First-principles data

* ordered Sn0.25Si0.25Ge0.5 (space group Pm): PET-MAD-S 1.6 (machine-learned potential) energy difference ΔE with respect to the Pm arrangement having 56% dissimilar-atom pairs 10.73 meV per atom
* ordered GaP0.5As0.5 (space group Pmm2): GFN1-xTB (tight binding) energy difference ΔE with respect to the Pm arrangement having 56% dissimilar-atom pairs -1.748 meV per atom